r2SCAN+rVV10 run on α-cristobalite SiO2(101) with 4.9 single silanols per nm², N atom (in C6H18N3O3Sn; bonded to 2 C and Sn; accepting an H bond from O; one of 3 alike) of the adsorbed product of the step O-Sn(NMe2)3* + O3 → O-Sn(NMe2)2(NMeCH2-OOOH)* (earlier: Sn(NMe2)4 binds at O-H and loses NMe2 as HNMe2), coverage 0.61 per nm² (remark: the product may have lower forms) finished: shortest N–C bond length = 1.46 angstrom, d_max(N–C) = 1.47 angstrom, interatomic distance between bonded N and Sn atoms = 2.05 angstrom, H···acceptor distance of the hydrogen bond accepted from O = 1.66 angstrom, height above the topmost non-hydrogen atom of the adsorbate-free surface = 1.9 angstrom